formula & space group & system & method & remark & result \\
\hline
an O vacancy in amorphous In-Ga oxide (In:Ga = 1:1) & - & 180-atom sample no. 8 & DD-PBE0 + transition-state theory with r2SCAN prefactors & a learned potential made the glass; not checked against measurements & activation energy of the defect's diffusivity (charge +2, 100 to 400 °C) 1.72 eV; log10 of the diffusivity's Arrhenius prefactor in cm²/s (charge +2, 100 to 400 °C) -0.9 \\
intermediate minimum on the potential energy surface for the gas-phase ligand exchange In(CH$_{3}$)$_{3}$ + BH$_{3}$ → InH(CH$_{3}$)$_{2}$ + BH$_{2}$CH$_{3}$ & - & singlet, with both the old and the new bonds & ωB97M-V//ωB97X-D3(BJ) & not checked against measurements & enthalpy at 298 K relative to the separated reactants -115.9 kJ/mol \\
amorphous InGaZnO4 & - & O vacancy holding one H (charge 0; as H on metal; the missing O was bonded to 1 In, 1 Ga and 1 Zn; nearest metals In at 1.9 Å, Zn at 2.0 Å, Ga at 2.3 Å, In at 2.8 Å and In at 3.5 Å) & LAK on r2SCAN geometries & not checked against measurements; a learned potential made the glass; it may ionize in a larger cell; this form is never the stable one in HSE06 & standard deviation of the whole ESR pattern from In, Ga and H hyperfine splittings 341.1 mT; standard deviation of the whole ESR pattern from In, Ga and H hyperfine splittings (without the nucleus that adds most) 67.5 mT; participation ratio of the spin (as a share of a cell of about 170 atoms) 0.057 \\
(110)-oriented 180° domain wall in tetragonal PbTiO$_{3}$ & - & at +1% biaxial strain across the polar axis & r2SCAN+rVV10 & this method missed its lab check & wall width 2ξ of a tanh profile 3.1 Å \\
Fe + Rh system (two neutral atoms in free space) & - & lowest electronic state found, the interaction energy over the bare nuclei's repulsion & scalar-relativistic r2SCAN & not checked against measurements & screening function (1.2 Å apart) 0.00263; screening function (1.3 Å apart) 0.00164; screening function (1.4 Å apart) 0.000992; screening function (1.5 Å apart) 0.000514; screening function (1.6 Å apart) 0.000199; screening function (1.8 Å apart) -0.000187 \\
amorphous phase of In-Ga-Zn-O with 1:1:2 cation stoichiometry & - & O atom (bonded to 1 In, 1 Ga and 1 Zn; 3.31 Å from the defect) at interstitial H (charge +1; as a hydroxyl; nearest metals Zn at 2.3 Å, In at 2.6 Å, In at 2.8 Å, Ga at 2.8 Å and Zn at 3.3 Å) & r2SCAN & not checked against measurements; a learned potential made the glass; without the cell's charged background, about 0.2 eV higher per unit of positive charge; with the core hole its sign may differ & initial-state O 1s binding-energy shift (relative to its element's mean in the defect-free film) -0.28 eV; initial-state O 1s binding-energy shift (relative to the same atom without the defect) 0.14 eV \\
H2 adsorbed on Mo(110) precovered with 2.7 N(CH3)2 per nm² & - & 1.12 nm² cell & RPBE//rev-vdW-DF2 & the same calculation in rev-vdW-DF2 missed its lab check on clean surfaces; an adsorbed state may be short-lived; it may split as it lands & change in adsorption energy from the clean surface (positive if weaker) 0.03 eV \\
a bilayer of α-In2Se3 (fourfold side down) on α-In2Se3 (fourfold side up) in AcBbA BcCaB stacking & - & under a vertical pressure of 4 GPa, sites lettered from the bottom, anions in capitals & rev-vdW-DF2 with spin-orbit coupling & not checked against measurements; a layer's own planes slip at some shifts, so it may keep its form only by symmetry & mean electrostatic potential at the upper layer's atoms minus the lower's -14.9 mV \\
amorphous In-Ga-Zn oxide (In:Ga:Zn = 1:4:1) & - & O atom (bonded to 2 Ga and 1 Zn at 1.84 to 2.01 Å), defect-free, quenched sample 2 & r2SCAN & such values missed their lab check; a learned potential made the glass & quadrupole coupling C_Q of ¹⁷O 5.34 MHz; field-gradient asymmetry η 0.63 \\
TaN & P-6m2 & C trapped at a vacancy of Ta, C next to 1 N, host N displaced off the lattice sites, including the vacancy's formation, C taken from diamond, removed Ta referred to the pure element & PBEsol on rescaled r2SCAN geometries & not checked against measurements & solution energy (without zero-point energy) 6.62 eV \\
the aqueous oxidation of the Si-Si bond of SiH2(SiH3)-SiH3 (a cluster model of silicon) by Cl2 & - & 3 further explicit waters, etchant at 1 mol/L, one-step oxidation & ωB97M-V/C-PCM//B3LYP-D4 & this method missed its lab check; the change with temperature is unreliable & log10 of the Eyring rate per bond in s⁻¹ (80 °C, 1 mol/L of etchant) -4.2 \\
hexagonal AsNiPd & #189 & r2SCAN structure & HSE06 + Boltzmann transport with a constant mean free path & the same calculation in r2SCAN missed its lab check & ordinary weak-field Hall coefficient at 295 K (negative if electron-like) (field along a) 1.10 ×10⁻¹⁰ m³/C; ordinary weak-field Hall coefficient at 295 K (negative if electron-like) (field along c) -1.28 ×10⁻¹⁰ m³/C; ordinary weak-field Hall coefficient at 295 K (negative if electron-like) (averaged over directions) 0.307 ×10⁻¹⁰ m³/C \\
*SiI$_{2}$CH$_{3}$ → *SiICH$_{3}$ + *I on TaSi$_{2}$(10$\bar{1}$2) (Si-terminated) & - & - & harmonic transition-state theory on rev-vdW-DF2 & this method missed its lab check on barriers & log10 of the forward rate constant in s⁻¹ (200 °C) 11.6; log10 of the forward rate constant in s⁻¹ (300 °C) 11.8; log10 of the forward rate constant in s⁻¹ (400 °C) 12.0 \\
amorphous phase of In-Ga-Zn-O with 1:3:6 cation stoichiometry & - & O atom (bonded to 1 Ga and 3 Zn; to 1 Ga and 2 Zn without the defect; 2.55 Å from the defect) at interstitial H (charge -1; as H on metal; nearest metals Zn at 1.7 Å, Zn at 1.7 Å, Zn at 2.9 Å, Ga at 3.0 Å and Zn at 3.3 Å) & HSE06 on r2SCAN geometries & such values missed their lab check; a learned potential made the glass; usually not the lowest form at this charge; includes a lasting rearrangement of the glass; the sign means little, as η is near 1 & quadrupole coupling C_Q of ¹⁷O 2.50 MHz \\
cubic CdTe & #216 & Sb_Te at the (111) CTB, a rotation twin, charge -1 & HSE06 on r2SCAN geometries & not checked against measurements & segregation energy (on the site nearest the fault plane, negative if bound, from the side of the polar fault on which the guest's energy is lower) 0.013 eV; segregation energy (on the lowest site near the fault, negative if bound, from the side of the polar fault on which the guest's energy is lower) 0.007 eV \\
silicon (100)-(2×1) with a single hydrogen on each dimer atom & - & etch step (*Si)2(*SiH)Si(OH) + H2O(g) + H2O(g) → (*Si)2Si(OH)2 + *SiH2 + H2O(g) (H2O breaking the Si-Si dimer bond, with a second H2O as the proton's relay), 1.18 nm² cell & transition-state theory on RPBE//r2SCAN+rVV10 & r2SCAN+rVV10 missed its lab check on barriers & log10 of the rate constant of crossing the barrier in s⁻¹ (from the adsorbed state, 25 °C) -16.2; log10 of the rate constant of crossing the barrier in s⁻¹ (from the adsorbed state, 250 °C) -4.5 \\
SiH$_{4}$ on GaN(10$\bar{1}$0) with every top Ga capped by one OH and every top N capped by one H & - & coverage 1.01 per nm², intact & r2SCAN+rVV10 & - & net Bader charge on the adsorbate 0.01 e; vacuum level shift on adsorption -0.02 eV \\
clean (001) surface of C54-type TiSi$_{2}$ & - & reaction MoO2Cl2 → MoO2Cl* + Cl* at a full inhibitor layer of pyridine (bound by pyridine → C5H4N* + H*; 3.8 per nm²), less one molecule per cell,, 1.57 nm² cell, gas at 10 Pa & transition-state theory on rev-vdW-DF2//r2SCAN+rVV10 & not checked against measurements; from a constrained structure, not a true saddle; other bonds change too; the slab has a lower form; with estimated vibrations & log10 of the reverse rate constant in s⁻¹ (400 °C) 11.5 \\
wurtzite Al$_{0.75}$Sc$_{0.25}$N with substitutional Hf (8.33% of cations) and substitutional C (8.33% of anions) & - & stress-free, one quasi-random Al32Sc12Hf4C4N44 cell, single domain & r2SCAN+rVV10 & this method missed its lab check & piezoelectric constant d33 19.3 pm/V; piezoelectric constant d31 -7.0 pm/V; piezoelectric constant d15 -2.1 pm/V; piezoelectric constant d33,f of a clamped film (along c) 11.28 pm/V \\
SiGe etching by aqueous OH⁻ plus N(CH$_{3}$)$_{4}$⁺ (cluster GeH$_{2}$(SiH$_{3}$)-SiH$_{3}$, Ge-Si bond broken) & - & 3 further explicit waters, etchant at 1 mol/L, its parts already together, direct path with no adduct & ωB97M-V/C-PCM//B3LYP-D4 & this method missed its lab check & Gibbs energy of the reactant complex relative to the separated reactants (25 °C) 36.4 kJ/mol; Gibbs energy of the intermediate relative to the separated reactants (with the bond broken and a new group on the center, 25 °C) 94.0 kJ/mol; Gibbs energy of the second transition state relative to the separated reactants (H transfer, 25 °C) 107.3 kJ/mol; Gibbs energy of the product complex relative to the separated reactants (25 °C) 17.5 kJ/mol \\
the gas-phase reaction AlMeCl2 → AlMeCl + Cl & - & - & PBE0-D3(BJ) & not checked against measurements & bond dissociation enthalpy at 298 K 483.7 kJ/mol; reaction entropy at 298 K and 1 bar 137 J/(mol K) \\
reaction Rh(C2H4)2(Cp)* + O* → Rh(cyclo[CCHCHCHCH])(C2H4)2* + OH* on Rh(111) & - & - & RPBE//rev-vdW-DF2 & - & activation barrier from the separately adsorbed reactants 1.25 eV \\
gaseous Si(NMe2)2 & - & name: bis(dimethylamido)silicon & PBE0-D3(BJ)//ωB97X-D3(BJ) & not checked against measurements & vertical ionization energy 7.54 eV; adiabatic ionization energy 7.34 eV \\
rutile TiO$_{2}$/HfO$_{2}$ (100) superlattice & - & 1 and 1 cation planes in turn, stress-free, space group Cmm2, the ideal rutile cell's axes, single domain at 0 K and fixed strain & LDA & the same calculation in r2SCAN+rVV10 missed its lab check; the cell is polar, so this may be a frozen ferroelectric's response; undoped rutile TiO2 comes out much too soft & lowest principal static permittivity 33.2; middle principal static permittivity 36.4; highest principal static permittivity 38.8 \\
gaseous CHI & - & name: iodomethylene & PBE0-D3(BJ)//ωB97X-D3(BJ) & a ground state's spin is unsure & electronic energy of the triplet relative to the singlet -0.13 eV \\
a stack of MoS2, WS2 and WS2 (bottom to top) in AbA BaB CbC stacking & - & sites lettered from the bottom, anions in capitals, strained to a common lattice & r2SCAN+rVV10 & not checked against measurements & spacing between the facing atomic planes of layers 1 and 2 (from the bottom) 3.127 Å; spacing between the facing atomic planes of layers 2 and 3 (from the bottom) 3.129 Å \\
gas-phase dissociative electron attachment e⁻ + HfCl4(py) → HfCl3(py)⁻ (rearranged) + Cl & - & py: pyridine & B2GP-PLYP-D3(BJ)//ωB97X-D3(BJ) & not checked against measurements & thermochemical threshold energy at 0 K 2.68 eV \\
otherwise H-covered Si(001)-2×1, with one Sn atom in the nearest like top site that isn't bonded to the site & - & reaction Si2H6(g) → SiH3* + SiH3* (dissociative adsorption) at the two atoms of one dimer (bare Si and bare Si), 2.36 nm² cell & r2SCAN+rVV10 & not checked against measurements & adsorption energy before reaction (negative if bound) -0.46 eV; reaction energy (from the separated reactants to the product) -2.68 eV \\
amorphous Ga-Zn oxide (Ga:Zn = 5:1) & - & O atom (neighbours Ga at 1.88 Å (which has 4 O), Zn at 2.08 Å (4 O), Ga at 2.10 Å (4 O), Ga at 2.15 Å (6 O); 2.76 Å from the defect) at an O vacancy (charge +1; the missing O was bonded to 3 Ga and 1 Zn; nearest metals Ga at 1.6 Å, Ga at 1.9 Å, Zn at 2.6 Å, Ga at 2.8 Å and Ga at 3.6 Å) & LAK on r2SCAN geometries & a learned potential made the glass; this form is never the stable one in HSE06 & net s spin on the atom (in its PAW sphere) 0.005 electrons; net p spin on the atom (in its PAW sphere) 0.054 electrons \\
zinc-blende GaP & #216 & $\mathrm{Cu_{Ga}}$ defect, in its lowest form at each charge & DD-r2SCAN & not checked against measurements & lowest principal value of the elastic dipole (positive if it expands the crystal) (charge 0) -5.3 eV; middle principal value of the elastic dipole (positive if it expands the crystal) (charge 0) -4.6 eV; highest principal value of the elastic dipole (positive if it expands the crystal) (charge 0) 1.5 eV \\
subsurface interstitial B under the Ru/Si-terminated CsCl-type RuSi(110) surface & - & 1.4 B atoms/nm², most stable site 2.15 to 4.3 Å deep & rev-vdW-DF2 & - & height of B above the clean surface's top atoms -3.11 Å; distance from B to the nearest Si 1.90 Å; distance from B to the nearest Ru 2.13 Å; Bader charge of B -1.19 e \\
native molybdenum oxide, modeled as amorphous MoO$_{3}$ with 4.1 OH groups per nm², compared with amorphous SiO$_{2}$ with 4.1 OH groups per nm² & - & initial uptake of (cyclopentadienyl)trimethoxohafnium with no inhibitor, precursor at 10 Pa & transition-state theory on r2SCAN+rVV10 (no better than guessing on published processes) & this method missed its lab check on sticking probabilities; first steps on ideal surfaces, not a film's selectivity; one patch of a glass that a learned potential made; the slab has a lower form; this approach missed its lab check on selectivity; uptake on oxidised Mo is rough & log10 of the uptake rate on oxidised Mo over that on SiO2 (150 °C) 0.0; log10 of the uptake rate on oxidised Mo over that on SiO2 (250 °C) 0.0; log10 of the uptake rate on oxidised Mo over that on SiO2 (350 °C) 0.1 \\